## a-In-Ga-O (cation ratio In:Ga = 1:5), O atom (neighbours Ga at 1.86 Å (which has 4 O), Ga at 1.87 Å (5 O), In at 2.05 Å (5 O); 3.35 Å from the defect) at an O vacancy (charge 0; the missing O was bonded to 1 In and 2 Ga; nearest metals Ga at 1.3 Å, Ga at 1.4 Å, In at 2.6 Å, Ga at 3.3 Å and In at 3.7 Å)
r²SCAN results
remark: such values missed their lab check; a learned potential made the glass
C_Q (e²qQ/h) of ¹⁷O: 5.88 MHz
η_Q: 0.50

## a-Ga-Zn-O (cation ratio Ga:Zn = 1:2), O atom (bonded to 1 Ga and 2 Zn; 3.04 Å from the defect) at an O vacancy (charge 0; the missing O was bonded to 1 Ga and 2 Zn; nearest metals Zn at 1.6 Å, Zn at 1.6 Å, Ga at 1.6 Å, Zn at 3.3 Å and Zn at 3.4 Å)
r²SCAN results
remark: such values missed their lab check; a learned potential made the glass; the sign means little, as η is near 1
C_Q (e²qQ/h) of ¹⁷O: 5.12 MHz
η_Q: 0.90

## amorphous In-Ga-Zn-O (In:Ga:Zn = 1:4:1), O atom (bonded to 1 In and 2 Ga; 2.78 Å from the defect) at an O vacancy holding two H (charge +2; as one H on metal and a hydroxyl; the missing O was bonded to 1 In, 1 Ga and 2 Zn; nearest metals Zn at 1.9 Å, Zn at 2.0 Å, Ga at 2.2 Å, In at 2.4 Å and Ga at 3.5 Å)
LAK on r2SCAN geometries results
remark: such values missed their lab check; a learned potential made the glass; the structure isn't a minimum in HSE06
C_Q (e²qQ/h) of ¹⁷O: 5.36 MHz

## a-Ga-Zn-O (cation ratio Ga:Zn = 5:1), O atom (of a hydroxyl; neighbours Ga at 1.89 Å (which has 4 O), Ga at 1.89 Å (4 O); H at 0.973 Å; 0.97 Å from the defect) at interstitial H (charge +1; as a hydroxyl; nearest metals Ga at 2.4 Å, Ga at 2.4 Å, Ga at 2.8 Å, Ga at 3.0 Å and Ga at 3.1 Å)
LAK on r2SCAN geometries results
remark: such values missed their lab check; a learned potential made the glass
C_Q (e²qQ/h) of ¹⁷O: 7.72 MHz
η_Q: 0.69

## amorphous In-Ga-Zn-O (In:Ga:Zn = 10:1:1), O atom (bonded to 1 In and 2 Ga; 2.76 Å from the defect) at an O vacancy holding two H (charge +2; as one H on metal and a hydroxyl; the missing O was bonded to 2 Ga and 1 Zn; nearest metals Ga at 1.8 Å, Zn at 1.9 Å, Ga at 2.8 Å, Ga at 3.2 Å and In at 3.5 Å)
HSE06 on r2SCAN geometries results
remark: such values missed their lab check; a learned potential made the glass
C_Q (e²qQ/h) of ¹⁷O: 6.66 MHz

## amorphous In-Ga oxide (In:Ga = 1:1), O atom (bonded to 1 In and 3 Ga; 2.54 Å from the defect) at an O vacancy with one H 3.2 Å away (charge -1; as H on metal; the missing O was bonded to 3 In and 1 Ga; the metals nearest to the vacant site are Ga at 1.7 Å, In at 1.8 Å, In at 2.5 Å, Ga at 3.6 Å and Ga at 3.7 Å)
HSE06 on r2SCAN geometries results
remark: such values missed their lab check; a learned potential made the glass; metals trap two of the electrons, and in HSE06 such forms are almost never as stable as charge +1
C_Q (e²qQ/h) of ¹⁷O: -3.53 MHz

## a-Ga-Zn-O (cation ratio Ga:Zn = 2:1), O atom (bonded to 1 Ga and 2 Zn; 3.32 Å from the defect) at an O vacancy (charge +2; the missing O was bonded to 3 Ga; nearest metals Ga at 2.1 Å, Ga at 2.1 Å, Ga at 2.6 Å, Ga at 2.8 Å and Zn at 2.9 Å)
LAK on r2SCAN geometries results
remark: such values missed their lab check; a learned potential made the glass
C_Q (e²qQ/h) of ¹⁷O: 3.12 MHz

## amorphous In-Ga-Zn oxide (In:Ga:Zn = 4:1:1), O atom (bonded to 3 In; 2.70 Å from the defect) at an O vacancy holding two H (charge 0; as two H on metals; the missing O was bonded to 3 In; nearest metals In at 2.1 Å, In at 2.2 Å, In at 2.2 Å, In at 3.0 Å and In at 3.4 Å)
LAK on r2SCAN geometries results
remark: such values missed their lab check; a learned potential made the glass
C_Q (e²qQ/h) of ¹⁷O: 3.83 MHz

## amorphous In-Ga-Zn-O (In:Ga:Zn = 2:1:3), O atom (bonded to 1 In, 1 Ga and 2 Zn; 2.76 Å from the defect) at an O vacancy holding one H (charge -1; as H on metal; the missing O was bonded to 2 In and 1 Ga; nearest metals Ga at 2.0 Å, In at 2.4 Å, In at 2.4 Å, Zn at 3.1 Å and Ga at 3.1 Å)
r²SCAN results
remark: such values missed their lab check; a learned potential made the glass; it may ionize in a larger cell; metals trap two of the electrons, and in HSE06 such forms are almost never as stable as charge +1; includes a lasting rearrangement of the glass; the sign means little, as η is near 1
C_Q (e²qQ/h) of ¹⁷O: -3.89 MHz
η_Q: 0.96

## a-In-Ga-O (cation ratio In:Ga = 3:1), O atom (bonded to 1 In and 2 Ga; 3.29 Å from the defect) at an O vacancy (charge +2; the missing O was bonded to 2 In and 2 Ga; nearest metals Ga at 2.2 Å, Ga at 2.3 Å, In at 2.3 Å, In at 2.4 Å and Ga at 3.6 Å)
r²SCAN results
remark: such values missed their lab check; a learned potential made the glass; the sign means little, as η is near 1
C_Q (e²qQ/h) of ¹⁷O: -5.07 MHz
η_Q: 0.90

## amorphous In-Ga-Zn-O (In:Ga:Zn = 3:1:1), O atom (bonded to 1 In and 2 Zn at 1.84 to 2.09 Å), sample 5, generated by quenching, no defect introduced
LAK on r2SCAN geometries results
remark: such values missed their lab check; a learned potential made the glass
C_Q (e²qQ/h) of ¹⁷O: 3.79 MHz

## a-In-Zn-O (cation ratio In:Zn = 5:1), O atom (bonded to 3 In and 1 Zn; 3.37 Å from the defect) at an O vacancy holding two H (charge +2; as one H on metal and a hydroxyl; the missing O was bonded to 3 In; nearest metals In at 2.0 Å, In at 2.1 Å, In at 2.3 Å, Zn at 3.4 Å and In at 3.6 Å)
LAK on r2SCAN geometries results
remark: such values missed their lab check; a learned potential made the glass
C_Q (e²qQ/h) of ¹⁷O: 1.92 MHz

## a-In-Zn-O (cation ratio In:Zn = 1:2), O atom (bonded to 2 In and 2 Zn; 3.86 Å from the defect) at an O vacancy (charge 0; the missing O was bonded to 2 In and 2 Zn; nearest metals Zn at 1.7 Å, In at 2.1 Å, In at 2.1 Å, Zn at 2.7 Å and Zn at 3.3 Å)
r²SCAN results
remark: such values missed their lab check; a learned potential made the glass; it may ionize in a larger cell
C_Q (e²qQ/h) of ¹⁷O: 1.51 MHz
η_Q: 0.52

## a-In-Zn-O (cation ratio In:Zn = 1:5), O atom (bonded to 2 In and 1 Zn; 3.63 Å from the defect) at an O vacancy holding one H (charge +1; as H on metal; the missing O was bonded to 1 In and 3 Zn; nearest metals Zn at 2.0 Å, Zn at 2.2 Å, In at 2.6 Å, Zn at 2.7 Å and Zn at 3.2 Å)
r²SCAN results
remark: such values missed their lab check; a learned potential made the glass
C_Q (e²qQ/h) of ¹⁷O: 5.75 MHz
η_Q: 0.19

## amorphous In-Zn oxide (In:Zn = 1:3), O atom (bonded to 1 In and 3 Zn at 1.93 to 2.19 Å), defect-free, quenched sample 6
LAK on r2SCAN geometries results
remark: such values missed their lab check; a learned potential made the glass
C_Q (e²qQ/h) of ¹⁷O: 2.78 MHz

## a-In-Ga-O (cation ratio In:Ga = 1:2), O atom (bonded to 3 In at 2.05 to 2.15 Å), sample 8, generated by quenching, no defect introduced
r2SCAN with semicore states results
remark: such values missed their lab check; a learned potential made the glass
C_Q (e²qQ/h) of ¹⁷O: 5.93 MHz